Computed values

According to DFT-PBEsol, a (010) slab of Ge3Si in #44 (19.6 Å film with H-terminated surfaces) has a conduction band minimum below the vacuum level of 3.93 eV.
At the optB88-vdW level, the (100) surface of MgZnF4 in Cmmm (9.7 Å film) shows a conduction band minimum below the vacuum level of 4.76 eV.